Calculated properties

| Crystal | Space group | Case | Theory | Volume [Å³/atom] |
|---|---|---|---|---|
| Lu$_{3}$CuGeS$_{7}$ | P6$_{3}$, hexagonal | at 5 GPa | HSE06 hybrid DFT | 18.4 |